Calculated properties

HSE run on CsPbAs (R3m), (010) face, 15.3 Å thick finished: surface energy σ = 0.29 J/m^2